Calculated properties

Within HSEsol, La11Au12SiBi16 (space group P1) is found to have a theoretical band-gap energy of 0.00 eV.